Computed values

## Tc8RhGe (space group Amm2, no. 38)
DFT-r2SCAN results
magnetic moment: 0.0 μB per atom

## ditin trisulfide (Sn2S3) (space group P63/mmc, no. 194)
vdW-DF-cx results
magnetic moment: 0.0 μB per atom

## Mn2Be6SnAs6 (space group P-31m, no. 162)
DFT-r2SCAN results
magnetic moment: 0.0 μB per atom

## Na2InIrS4 (space group R-3m)
r²SCANh results
magnetic moment: 0.0 μB per atom

## YCrWO6 (space group P312, no. 149)
DFT-r2SCAN results
remark: the magnetic order is undecided
magnetic moment: 0.0 μB per atom

## GeCl3 (space group R-3c, no. 167)
DFT-r2SCAN results
magnetic moment: 0.0 μB per atom

## SrCu10O6 (space group C2)
r²SCAN+U results
magnetic moment: 0.0 μB per atom

## LiLa3Y3Al3Se14 (space group P1, no. 1)
r²SCAN+rVV10 results
magnetic moment: 0.0 μB per atom

## Ca6GeO8 (space group Fm-3m)
DFT-r2SCAN results
magnetic moment: 0.0 μB per atom

## PtHf11S24 (space group P-31m)
HSE06+D3 results
magnetic moment: 0.0 μB per atom

## InGaTe2 (space group I-42d, no. 122)
r²SCAN+rVV10 results
magnetic moment: 0.0 μB per atom

## SrTe3O8 (space group P42/m, no. 84)
r²SCAN+rVV10 results
magnetic moment: 0.0 μB per atom

## GaSeCl (space group Pmn21, no. 31)
HSE06+D3 results
magnetic moment: 0.0 μB per atom

## PaMgCSb (space group P4/nmm, no. 129)
DFT-r2SCAN results
magnetic moment: 0.0 μB per atom

## BaHg5 (space group P6/mmm, no. 191)
DFT-PBEsol results
magnetic moment: 0.0 μB per atom

## La2ZnGaN2 (space group P4mm)
DFT-r2SCAN results
magnetic moment: 0.0 μB per atom